Calculated properties

dielectric-dependent PBE0 gives a-Si₀.₈Al₀.₂N₁.₂₇ on top of GaN (remark: a learned potential made the glass) a calculated forbidden gap width of the dielectric of 4.904 eV.
HSE06 + SOC predicts that ZnS₁₋ₓTeₓ (x = 0.9375)/MgS₁₋ₓTeₓ (x = 0.4375), strained to ZnTe (001) has a CBO (MgS₀.₅₆₂₅Te₀.₄₃₇₅ − ZnS₀.₀₆₂₅Te₀.₉₃₇₅) of 0.095 eV, a VBO (ZnS₀.₀₆₂₅Te₀.₉₃₇₅ − MgS₀.₅₆₂₅Te₀.₄₃₇₅) of 0.945 eV, a calculated bandgap of ZnS₀.₀₆₂₅Te₀.₉₃₇₅ of 1.888 eV and a calculated bandgap of MgS₀.₅₆₂₅Te₀.₄₃₇₅ of 2.927 eV.
r²SCAN gives Ag3Zr on amorphous Al2O3 (remark: a learned potential made the glass) a work function Φ of the detached electrode of 3.778 eV and an ideal work of separation with unrelaxed surfaces of 1.199 J/m^2.
r2SCAN+rVV10 predicts that rock salt-structured MgO(001) covered by Pd(111) (remark: this method failed a lab check: a work of adhesion's change between two substrates) has a separation work of 1.03 J/m^2, an effective work of adhesion min(W_sep, 2γ_metal) of 1.03 J/m^2 and a contact angle (CA) of 117 °. As measured, Pd on MgO has a work of adhesion of 1.11 J/m² ((100) face, solid metal particles, ultrahigh vacuum, HRTEM particle shape).